Simulation summary

| Compound | Case | Functional | Remark | C$_{Q}$(⁹¹Zr) [MHz] | Voronoi spin population of the atom [electrons] |
|---|---|---|---|---|---|
| baddeleyite (zirconium(IV) oxide) | Ca$_{Zr}$-Si$_{Zr}$ complex, charge -1, spin 1/2, about C1 symmetry, nucleus: Zr with 7 O at 2.07 to 2.28 Å, 2.18 Å from the atom with the most spin | PBEsol on HSE06 geometries | this charge is never the stable one | 11.8 | 0.001 |